We ran GW (G0W0@r2SCAN) on Pb3PtS7Te (R3m, No. 160) and found that its calculated VBM–CBM gap is 1.22 eV. When K2NaBi (P6_3/mmc, No. 194) (under biaxial strain of -3% in the (0001) plane) is calculated with HSE06 hybrid DFT, the calculated VBM–CBM gap is 0.40 eV.